| formula | system | functional | remark | In 3d BE shift vs. mean In BE of the defect-free film [eV] |
|---|---|---|---|---|
| amorphous In-Ga mixed oxide with a molar In-to-Ga ratio of 1:2 | In atom (with a share of the trapped electrons; neighbours O at 2.05, 2.16, 2.40 and 2.50 Å; nearest metal In at 2.78 Å; 4.28 Å from the defect) at interstitial H (charge -1; as a hydroxyl; nearest metals Ga at 2.4 Å, Ga at 2.6 Å, In at 2.6 Å, Ga at 2.7 Å and In at 3.0 Å) | HSE06 ΔSCF on r²SCAN geometries | not checked against measurements; a learned potential made the glass; metals trap two of the electrons, and in HSE06 such forms are almost never as stable as charge +1; without the cell's charged background, about 0.2 eV higher per unit of positive charge | -0.70 |
| low-density a-InGaZnO4 model with ρ = 5.24 g·cm⁻³ | In atom (with a share of the trapped electrons; neighbours O at 2.09, 2.19, 2.21 and 2.57 Å; nearest metal In at 2.74 Å; 1.56 Å from the defect) at an O vacancy with one H 3.9 Å away (charge -1; as H on metal; the missing O was bonded to 2 In and 1 Ga; the metals nearest to the vacant site are In at 1.6 Å, In at 2.0 Å, In at 2.9 Å, In at 3.5 Å and Ga at 3.5 Å) | LAK ΔSCF on r²SCAN geometries | not checked against measurements; a learned potential made the glass; metals trap two of the electrons, and in HSE06 such forms are almost never as stable as charge +1; without the cell's charged background, about 0.2 eV higher per unit of positive charge | -0.24 |
| amorphous In-Zn mixed oxide with a molar In-to-Zn ratio of 5:1 | In atom (neighbours O at 2.15, 2.17, 2.21, 2.25 and 2.30 Å; H at 1.88 Å; nearest metal In at 3.07 Å; 1.88 Å from the defect) at an O vacancy holding one H (charge +1; as H on metal; the missing O was bonded to 3 In; nearest metals In at 1.9 Å, In at 2.0 Å, In at 2.1 Å, Zn at 3.5 Å and In at 3.5 Å) | HSE06 ΔSCF on r²SCAN geometries | not checked against measurements; a learned potential made the glass; without the cell's charged background, about 0.2 eV higher per unit of positive charge | 0.18 |
| a-InGaZnO (In:Ga:Zn = 3:2:1) | In atom (neighbours O at 2.07, 2.13, 2.18, 2.21, 2.26 and 2.31 Å; nearest metal In at 2.96 Å; 2.97 Å from the defect) at interstitial H (charge +1; as a hydroxyl; nearest metals In at 2.6 Å, In at 2.7 Å, In at 2.7 Å, Ga at 2.8 Å and In at 3.0 Å) | r²SCAN ΔSCF | not checked against measurements; a learned potential made the glass; without the cell's charged background, about 0.2 eV higher per unit of positive charge | 0.05 |
| amorphous In-Ga-Zn oxide (In:Ga:Zn = 2:3:1) | In atom (neighbours O at 2.16, 2.19, 2.20, 2.21, 2.23 and 2.34 Å; nearest metal Zn at 2.99 Å), defect-free, quenched sample 3 | r²SCAN ΔSCF | not checked against measurements; a learned potential made the glass | 0.30 |